Computed values

Task: estimate the B3LYP-D4/C-PCM with 12 explicit outer waters result for the uncharged aqueous species [Si(C₃H₅O₃)(OH)₃] (tetrahedral, singlet, ligand bound by 1 alcohol O, protonated at carboxyl O; ligand, in any protonation state: L-lactate).
Answer: mean bond length from Si to the ligand's alcohol O 1.640 Å, mean silicon–oxygen distance for coordinated OH⁻ 1.633 Å, H-bond count with outer waters (solute as donor) 3 and number of solute–outer water hydrogen bonds with the solute as acceptor 5

Task: estimate the B3LYP-D4/C-PCM with 12 explicit outer waters result for the aqueous species SiO₂(C₂H₅O₂)(OH)²⁻ (tetrahedral, singlet, ligand bound by 1 alcohol O, protonated at alcohol O; ligand, in any protonation state: ethylene glycol).
Answer: mean bond length from Si to the ligand's alcohol O 1.694 Å, average silicon–oxo bond length 1.605 Å, mean silicon–oxygen distance for coordinated OH⁻ 1.665 Å, H-bond count with outer waters (solute as donor) 1 and number of solute–outer water hydrogen bonds with the solute as acceptor 9